Computed values

[r2SCAN] L12 VIr3: formation energy = -0.5 eV per atom
[r²SCAN+rVV10] BaSbSe2F in P-1, #2: net magnetic moment = 0.0 μB per atom
[r²SCAN+U] Ba2La2Mn4O11 in Pmmm: formation energy = -2.8 eV per atom
[PET-MAD corrected by r²SCAN] Zr5SiSb3 in P63/mcm, #193: heat of fusion per volume of the cold crystal = 2.67 kJ/cm³
[r²SCAN+rVV10] radium manganese arsenide RaMn2As2 in I4/mmm, #139: net magnetic moment = 0.0 μB per atom
[r2SCAN] europium niobium oxide EuNbO4 in I41/a, #88: volume = 13 Å³ per atom
[r²SCAN+rVV10] strontium tin chloride SrSn2Cl6 in Amm2, #38: calculated least direct gap = 3.10 eV
[PBE] intermetallic ZrIr2 in Fd-3m, #227: net magnetic moment = 0.0 μB per atom
[r2SCAN] Cs2MgMn2Te4 in P42/nnm: formation energy = -1.0 eV per atom
[HSE06] HgAuSI in Pbcm, #57: calculated least direct gap = 2.81 eV
[r²SCAN+rVV10] Ba7O4I6 in C2/m, #12: net magnetic moment = 0.0 μB per atom
[PBE] CsCu2NbSe4 in Ama2: net magnetic moment = 0.0 μB per atom
[r2SCAN] cerium palladium antimonide CePd6Sb in P63/mmc, #194: calculated band gap = 0.0 eV
[PBEsol] scandium platinum silicide Sc3Pt4Si4 in Immm, #71: volume = 16 Å³ per atom
[GW (G0W0@HSE06)] Rb3AuSn2O3 in P-3m1, start: HSE06: calculated band gap = 2.6 eV
[r²SCAN0] Na2SiO3 in Cmc21, #36: calculated least direct gap = 7.22 eV, density = 2.70 g/cm³, energy above competing phases = -53 meV/atom [measured: density = 2.614 g/cm³]